Calculated properties

Formula & System & Functional & Remark & Result \\
\hline
the gas-phase reaction Ru(EtCp)Me(CO)2 + H2 → Ru(EtCp)H(CO)2 + CH4 & - & transition-state theory on PBE0-D3(BJ) & not checked against measurements; oxidative addition wasn't searched & log10 of the pseudo-first-order rate coefficient (s⁻¹) at 200 °C under 100 Pa of the co-reactant -15.9; log10 of the pseudo-first-order rate coefficient (s⁻¹) at 300 °C under 100 Pa of the co-reactant -12.3; log10 of the pseudo-first-order rate coefficient (s⁻¹) at 400 °C under 100 Pa of the co-reactant -9.8 \\
gas-phase reaction SiHMe(OEt)2 + NH3 → SiH(NH2)(OEt)2 + CH4 & - & transition-state theory on r²SCAN-D4//PBE0-D3(BJ) & not checked against measurements; the barrier from the reactants' complex may be much higher & log10 of the pseudo-first-order rate coefficient (s⁻¹) at 200 °C under 100 Pa of the co-reactant -18.7; log10 of the pseudo-first-order rate coefficient (s⁻¹) at 300 °C under 100 Pa of the co-reactant -15.2; log10 of the pseudo-first-order rate coefficient (s⁻¹) at 400 °C under 100 Pa of the co-reactant -12.7 \\
the gas-phase reaction Y(NMe2)3 + NH3 → Y(NH2)(NMe2)2 + HNMe2 & - & transition-state theory on r²SCAN-D4//PBE0-D3(BJ) & not checked against measurements; the saddle lies below the separated products; the reactants first form a complex; the barrier from the reactants' complex may be much higher; at the collision or kT/h limit & log10 of the pseudo-first-order rate coefficient (s⁻¹) at 400 °C under 100 Pa of the co-reactant 6.9 \\
gas-phase reaction GeMe4 + H2S → GeMe3(SH) + CH4 & - & transition-state theory on ωB97M(2)//PBE0-D3(BJ) & not checked against measurements; the barrier from the reactants' complex may be much higher & log10 of the pseudo-first-order rate coefficient (s⁻¹) at 200 °C under 100 Pa of the co-reactant -20.4; log10 of the pseudo-first-order rate coefficient (s⁻¹) at 300 °C under 100 Pa of the co-reactant -16.2; log10 of the pseudo-first-order rate coefficient (s⁻¹) at 400 °C under 100 Pa of the co-reactant -13.2 \\
gas-phase reaction TiEt4 + NH3 → TiEt3(NH2) + C2H6 & - & transition-state theory on ωB97M(2)//PBE0-D3(BJ) & not checked against measurements; the barrier from the reactants' complex may be much higher & log10 of the pseudo-first-order rate coefficient (s⁻¹) at 200 °C under 100 Pa of the co-reactant -4.1; log10 of the pseudo-first-order rate coefficient (s⁻¹) at 300 °C under 100 Pa of the co-reactant -3.1; log10 of the pseudo-first-order rate coefficient (s⁻¹) at 400 °C under 100 Pa of the co-reactant -2.4 \\
gas-phase reaction Hf(MeCp)2Me(OMe) + NH3 → Hf(MeCp)2(NH2)(OMe) + CH4 & - & transition-state theory on r²SCAN-D4//PBE0-D3(BJ) & not checked against measurements; the barrier from the reactants' complex may be much higher & log10 of the pseudo-first-order rate coefficient (s⁻¹) at 200 °C under 100 Pa of the co-reactant -8.4; log10 of the pseudo-first-order rate coefficient (s⁻¹) at 300 °C under 100 Pa of the co-reactant -6.5; log10 of the pseudo-first-order rate coefficient (s⁻¹) at 400 °C under 100 Pa of the co-reactant -5.2 \\
gas-phase reaction Sc(OEt)3 + H2O → Sc(OH)(OEt)2 + EtOH & - & transition-state theory on ωB97M-V//PBE0-D3(BJ) & not checked against measurements; the saddle lies below the separated products; the reactants first form a complex; the barrier from the reactants' complex may be much higher & log10 of the pseudo-first-order rate coefficient (s⁻¹) at 400 °C under 100 Pa of the co-reactant 6.4 \\
gas-phase reaction Se(OEt)2 + NH3 → Se(NH2)(OEt) + EtOH & - & transition-state theory on CCSD(T)//PBE0-D3(BJ) & not checked against measurements; the barrier from the reactants' complex may be much higher & log10 of the pseudo-first-order rate coefficient (s⁻¹) at 200 °C under 100 Pa of the co-reactant -13.6; log10 of the pseudo-first-order rate coefficient (s⁻¹) at 300 °C under 100 Pa of the co-reactant -10.8; log10 of the pseudo-first-order rate coefficient (s⁻¹) at 400 °C under 100 Pa of the co-reactant -8.9 \\
the gas-phase reaction TaBr5 + H2S → TaBr4(SH) + HBr & - & transition-state theory on ωB97M(2)//PBE0-D3(BJ) & not checked against measurements; the barrier from the reactants' complex may be much higher & log10 of the pseudo-first-order rate coefficient (s⁻¹) at 200 °C under 100 Pa of the co-reactant -0.9; log10 of the pseudo-first-order rate coefficient (s⁻¹) at 300 °C under 100 Pa of the co-reactant -0.3; log10 of the pseudo-first-order rate coefficient (s⁻¹) at 400 °C under 100 Pa of the co-reactant 0.1 \\
gas-phase reaction Ge(OMe)4 + H2S → Ge(OMe)3(SH) + MeOH & - & transition-state theory on ωB97M(2)//PBE0-D3(BJ) & not checked against measurements; the barrier from the reactants' complex may be much higher & log10 of the pseudo-first-order rate coefficient (s⁻¹) at 200 °C under 100 Pa of the co-reactant -6.6; log10 of the pseudo-first-order rate coefficient (s⁻¹) at 300 °C under 100 Pa of the co-reactant -5.0; log10 of the pseudo-first-order rate coefficient (s⁻¹) at 400 °C under 100 Pa of the co-reactant -3.9 \\
gas-phase reaction Se(OtBu)2 + NH3 → Se(NH2)(OtBu) + tBuOH & - & transition-state theory on r²SCAN-D4//ωB97M-V & not checked against measurements; the barrier from the reactants' complex may be much higher & log10 of the pseudo-first-order rate coefficient (s⁻¹) at 200 °C under 100 Pa of the co-reactant -12.7; log10 of the pseudo-first-order rate coefficient (s⁻¹) at 300 °C under 100 Pa of the co-reactant -10.1; log10 of the pseudo-first-order rate coefficient (s⁻¹) at 400 °C under 100 Pa of the co-reactant -8.2 \\
gas-phase reaction SiH3Me + HF → SiH3F + CH4 & - & transition-state theory on r²SCAN-D4//PBE0-D3(BJ) & not checked against measurements; the barrier from the reactants' complex may be much higher & log10 of the pseudo-first-order rate coefficient (s⁻¹) at 200 °C under 100 Pa of the co-reactant -11.4; log10 of the pseudo-first-order rate coefficient (s⁻¹) at 300 °C under 100 Pa of the co-reactant -8.9; log10 of the pseudo-first-order rate coefficient (s⁻¹) at 400 °C under 100 Pa of the co-reactant -7.1 \\
gas-phase reaction NbEt5 + NH3 → NbEt4(NH2) + C2H6 & - & transition-state theory on r²SCAN-D4//PBE0-D3(BJ) & not checked against measurements; the barrier from the reactants' complex may be much higher & log10 of the pseudo-first-order rate coefficient (s⁻¹) at 200 °C under 100 Pa of the co-reactant -2.9; log10 of the pseudo-first-order rate coefficient (s⁻¹) at 300 °C under 100 Pa of the co-reactant -2.0; log10 of the pseudo-first-order rate coefficient (s⁻¹) at 400 °C under 100 Pa of the co-reactant -1.3 \\
gas-phase reaction Ir(C5Me5)(chd) + NH3 → Ir(NH2)(chd) + C5Me5H & chd: 1,3-cyclohexadiene & transition-state theory on ωB97M(2)//PBE0-D3(BJ) & not checked against measurements; the saddle lies below the separated products; the barrier from the reactants' complex may be much higher & log10 of the pseudo-first-order rate coefficient (s⁻¹) at 200 °C under 100 Pa of the co-reactant -19.1; log10 of the pseudo-first-order rate coefficient (s⁻¹) at 300 °C under 100 Pa of the co-reactant -15.4; log10 of the pseudo-first-order rate coefficient (s⁻¹) at 400 °C under 100 Pa of the co-reactant -12.9 \\
gas-phase reaction Sb(OiPr)3 + H2O → Sb(OH)(OiPr)2 + iPrOH & - & transition-state theory on ωB97M(2)//PBE0-D3(BJ) & not checked against measurements; the barrier from the reactants' complex may be much higher & log10 of the pseudo-first-order rate coefficient (s⁻¹) at 200 °C under 100 Pa of the co-reactant -2.6; log10 of the pseudo-first-order rate coefficient (s⁻¹) at 300 °C under 100 Pa of the co-reactant -1.9; log10 of the pseudo-first-order rate coefficient (s⁻¹) at 400 °C under 100 Pa of the co-reactant -1.3 \\
gas-phase reaction Cu(dmap)2 + HF → CuF(dmap) + Hdmap & dmap: 1-dimethylamino-2-propoxo & transition-state theory on ωB97M-V//PBE0-D3(BJ) & not checked against measurements; the saddle lies below the separated products; the reactants first form a complex; the barrier from the reactants' complex may be much higher & log10 of the pseudo-first-order rate coefficient (s⁻¹) at 200 °C under 100 Pa of the co-reactant 5.4; log10 of the pseudo-first-order rate coefficient (s⁻¹) at 300 °C under 100 Pa of the co-reactant 6.3; log10 of the pseudo-first-order rate coefficient (s⁻¹) at 400 °C under 100 Pa of the co-reactant 6.8 \\
gas-phase reaction SiMe2(OMe)2 + NH3 → SiMe(NH2)(OMe)2 + CH4 & - & transition-state theory on ωB97M-V//PBE0-D3(BJ) & not checked against measurements; the barrier from the reactants' complex may be much higher & log10 of the pseudo-first-order rate coefficient (s⁻¹) at 200 °C under 100 Pa of the co-reactant -20.3; log10 of the pseudo-first-order rate coefficient (s⁻¹) at 300 °C under 100 Pa of the co-reactant -16.4; log10 of the pseudo-first-order rate coefficient (s⁻¹) at 400 °C under 100 Pa of the co-reactant -13.5 \\
gas-phase reaction SiHCl3 + H2O → SiHCl2(OH) + HCl & - & transition-state theory on PBE0-D3(BJ) & not checked against measurements; the barrier from the reactants' complex may be much higher & log10 of the pseudo-first-order rate coefficient (s⁻¹) at 200 °C under 100 Pa of the co-reactant -4.8; log10 of the pseudo-first-order rate coefficient (s⁻¹) at 300 °C under 100 Pa of the co-reactant -3.5; log10 of the pseudo-first-order rate coefficient (s⁻¹) at 400 °C under 100 Pa of the co-reactant -2.6 \\
the gas-phase reaction RuCpEt(CO)2 + H2 → RuCpH(CO)2 + C2H6 & - & transition-state theory on ωB97M-V//PBE0-D3(BJ) & not checked against measurements; oxidative addition wasn't searched & log10 of the pseudo-first-order rate coefficient (s⁻¹) at 200 °C under 100 Pa of the co-reactant -18.2; log10 of the pseudo-first-order rate coefficient (s⁻¹) at 300 °C under 100 Pa of the co-reactant -14.3; log10 of the pseudo-first-order rate coefficient (s⁻¹) at 400 °C under 100 Pa of the co-reactant -11.5 \\
the gas-phase reaction GaMe2Cl + NH3 → GaMeCl(NH2) + CH4 & - & transition-state theory on ωB97M-V//PBE0-D3(BJ) & not checked against measurements; the barrier from the reactants' complex may be much higher & log10 of the pseudo-first-order rate coefficient (s⁻¹) at 200 °C under 100 Pa of the co-reactant -7.0; log10 of the pseudo-first-order rate coefficient (s⁻¹) at 300 °C under 100 Pa of the co-reactant -5.3; log10 of the pseudo-first-order rate coefficient (s⁻¹) at 400 °C under 100 Pa of the co-reactant -4.0 \\
the gas-phase reaction AlMe2(OiPr) + H2O → AlMe(OH)(OiPr) + CH4 & - & transition-state theory on ωB97M(2)//PBE0-D3(BJ) & not checked against measurements; the reactants first form a complex; the barrier from the reactants' complex may be much higher & log10 of the pseudo-first-order rate coefficient (s⁻¹) at 200 °C under 100 Pa of the co-reactant 2.0; log10 of the pseudo-first-order rate coefficient (s⁻¹) at 300 °C under 100 Pa of the co-reactant 2.1; log10 of the pseudo-first-order rate coefficient (s⁻¹) at 400 °C under 100 Pa of the co-reactant 2.1 \\
gas-phase reaction AlMe3 + HF → AlMe2F + CH4 & - & transition-state theory on CCSD(T)//PBE0-D3(BJ) & not checked against measurements; the reactants first form a complex; the barrier from the reactants' complex may be much higher & log10 of the pseudo-first-order rate coefficient (s⁻¹) at 200 °C under 100 Pa of the co-reactant 5.1; log10 of the pseudo-first-order rate coefficient (s⁻¹) at 300 °C under 100 Pa of the co-reactant 4.8; log10 of the pseudo-first-order rate coefficient (s⁻¹) at 400 °C under 100 Pa of the co-reactant 4.5 \\
gas-phase reaction Ru(EtCp)Me(CO)2 + H2 → RuHMe(CO)2 + EtCpH & - & transition-state theory on PBE0-D3(BJ) & not checked against measurements; the saddle lies below the separated products; oxidative addition wasn't searched & log10 of the pseudo-first-order rate coefficient (s⁻¹) at 200 °C under 100 Pa of the co-reactant -18.8; log10 of the pseudo-first-order rate coefficient (s⁻¹) at 300 °C under 100 Pa of the co-reactant -14.8; log10 of the pseudo-first-order rate coefficient (s⁻¹) at 400 °C under 100 Pa of the co-reactant -12.0 \\
gas-phase reaction TiI4 + SiH4 → TiHI3 + SiH3I & - & transition-state theory on PBE0-D3(BJ) & not checked against measurements; the saddle lies below the separated products & log10 of the pseudo-first-order rate coefficient (s⁻¹) at 200 °C under 100 Pa of the co-reactant -7.2; log10 of the pseudo-first-order rate coefficient (s⁻¹) at 300 °C under 100 Pa of the co-reactant -5.4; log10 of the pseudo-first-order rate coefficient (s⁻¹) at 400 °C under 100 Pa of the co-reactant -4.1 \\